Task: estimate the r²SCAN with a full core hole result for an O atom (neighbours Ga at 1.85 Å (which has 5 O), Zn at 2.15 Å (4 O), In at 2.23 Å (6 O), In at 2.25 Å (5 O); 2.44 Å from the defect) at an O vacancy (charge +2; the missing O was bonded to 2 In and 1 Ga; nearest metals Ga at 2.3 Å, In at 2.5 Å, Zn at 2.6 Å, In at 2.9 Å and Zn at 3.2 Å) in a-InGaZnO₄ (cooling rate 3 K/ps) (remark: such values missed their lab check; a learned potential made the glass; includes a lasting rearrangement of the glass).
Answer: shift of the onset of the O K-edge absorption (relative to the same atom without the defect) 0.35 eV and shift of the centroid of the O K-edge absorption (relative to the same atom without the defect) 0.03 eV

Q: What does LAK with a full core hole on r²SCAN geometries give for an O atom (neighbours Ga at 1.92 Å (which has 3 O), In at 2.19 Å (6 O), In at 2.21 Å (5 O), In at 2.42 Å (6 O); 2.7 Å from the defect) at an O vacancy (charge 0; the missing O was bonded to 2 In and 2 Ga; nearest metals Ga at 1.6 Å, Ga at 1.7 Å, In at 2.6 Å, In at 2.8 Å and Ga at 3.4 Å) in amorphous In-Ga oxide (In:Ga = 2:1) (remark: such values missed their lab check; a learned potential made the glass; includes a lasting rearrangement of the glass)?
A: The shift of the onset of the O K-edge absorption (relative to the same atom without the defect) is -0.55 eV and the shift of the centroid of the O K-edge absorption (relative to the same atom without the defect) is 0.19 eV.

Q: What does LAK with a full core hole on r²SCAN geometries give for an O atom (neighbours Ga at 1.88 Å (which has 4 O), Zn at 1.94 Å (4 O), Zn at 2.05 Å (4 O), Zn at 2.27 Å (4 O); 2.79 Å from the defect) at an O vacancy (charge +2; the missing O was bonded to 4 Zn; nearest metals Zn at 2.1 Å, Zn at 2.6 Å, Zn at 2.7 Å, Zn at 2.8 Å and Zn at 3.4 Å) in a-Ga-Zn-O (cation ratio Ga:Zn = 1:5) (remark: such values missed their lab check; a learned potential made the glass)?
A: The shift of the onset of the O K-edge absorption (relative to the same atom without the defect) is -0.36 eV and the shift of the centroid of the O K-edge absorption (relative to the same atom without the defect) is 0.13 eV.